Formula	Space group	Case	Method	Remark	Most stable charge state (at the core, Fermi level at mid-gap) [e]	Most stable charge state (in the bulk, Fermi level at mid-gap) [e]
InP	F-43m	Mg on In's site at the P core of the 30° Shockley partial, Burgers vector 1/6⟨112⟩, line along ⟨110⟩, glide plane (111), core structure: glide set, with its core atoms paired along the line, one defect per 16.7 Å of line	HSE06 on r2SCAN geometries	not checked against measurements	-1	-1